Simulation summary

Compound; Space group; Case; Method; Calculated band-gap energy [eV]
Na₂NbAsO₆; R32; -; PBE0; 3.9
vanadium ruthenium sulfide (VRuS₄); P2₁/c; at 5 GPa; GGA-PBEsol; 0.0